First-principles data

- AlZn2AgSe4 in I-42m: hybrid DFT (HSE06) least vertical distance from the electrons' band to the next, near its edge, in HSE06, up to 5 eV 1.29 eV
- NdZnPO in R-3m: hybrid DFT (HSE06) (remark: without spin-orbit coupling) least vertical distance from the electrons' band to the next, near its edge, in HSE06, up to 5 eV 0.37 eV
- LaZnSbO in P4/nmm, carriers: both: hybrid DFT (HSE06) least vertical distance from the electrons' band to the next, near its edge, in HSE06, up to 5 eV 1.06 eV, hole mass in HSE06, in the lightest direction 0.24 mₑ, hole mass in HSE06, in the heaviest direction 2.01 mₑ, assured density-of-states mass of the holes in HSE06 0.42 mₑ, complexity factor of the holes in HSE06 1.4, assured complexity factor of the holes in HSE06 1.4
- half-Heusler NbIrGe in F-43m: hybrid DFT (HSE06) least vertical distance from the electrons' band to the next, near its edge, in HSE06, up to 5 eV 1.12 eV
- Ga2HgSi6Se2 in R-3m: hybrid DFT (HSE06) least vertical distance from the electrons' band to the next, near its edge, in HSE06, up to 5 eV 0.25 eV, limited density-of-states mass of the electrons in HSE06 1.10 mₑ
- half-Heusler NiTiGe in F-43m: hybrid DFT (HSE06) least vertical distance from the electrons' band to the next, near its edge, in HSE06, up to 5 eV 1.03 eV
- Sn2PbPoTe2 in Pnma: hybrid DFT (HSE06) least vertical distance from the electrons' band to the next, near its edge, in HSE06, up to 5 eV 0.08 eV
- AlSi4C4N in R3m: hybrid DFT (HSE06) least vertical distance from the electrons' band to the next, near its edge, in HSE06, up to 5 eV 0.86 eV
- ordered BaMg1.5Cd0.5As2 in C222, carriers: both: hybrid DFT (HSE06) least vertical distance from the electrons' band to the next, near its edge, in HSE06, up to 5 eV 0.03 eV, hole mass in HSE06, in the lightest direction 0.16 mₑ, hole mass in HSE06, in the heaviest direction 1.52 mₑ, assured density-of-states mass of the holes in HSE06 0.62 mₑ, complexity factor of the holes in HSE06 2.0, assured complexity factor of the holes in HSE06 2.0
- AlCuSi2P4 in I-4: hybrid DFT (HSE06) least vertical distance from the electrons' band to the next, near its edge, in HSE06, up to 5 eV 0.12 eV
- GaZnY2SiAsO2 in R3m: hybrid DFT (HSE06) least vertical distance from the electrons' band to the next, near its edge, in HSE06, up to 5 eV 0.63 eV, limited density-of-states mass of the electrons in HSE06 1.03 mₑ
- In11YN12 in P3m1: hybrid DFT (HSE06) least vertical distance from the electrons' band to the next, near its edge, in HSE06, up to 5 eV 0.58 eV
- indium(III) telluride in Cm, carriers: both: hybrid DFT (HSE06) least vertical distance from the electrons' band to the next, near its edge, in HSE06, up to 5 eV 0.10 eV, hole mass in HSE06, in the lightest direction 0.34 mₑ, hole mass in HSE06, in the heaviest direction 2.76 mₑ, assured density-of-states mass of the holes in HSE06 1.86 mₑ, complexity factor of the holes in HSE06 3.8, assured complexity factor of the holes in HSE06 3.8
- Sn5PoTe4 in I4/m, carriers: electrons: hybrid DFT (HSE06) least vertical distance from the electrons' band to the next, near its edge, in HSE06, up to 5 eV 0.32 eV
- cubic arsenic trioxide: hybrid DFT (HSE06) least vertical distance from the electrons' band to the next, near its edge, in HSE06, up to 5 eV 0.00 eV
- ZrSe2S in P2_1/m, carriers: electrons: hybrid DFT (HSE06) least vertical distance from the electrons' band to the next, near its edge, in HSE06, up to 5 eV 0.15 eV, limited density-of-states mass of the electrons in HSE06 0.76 mₑ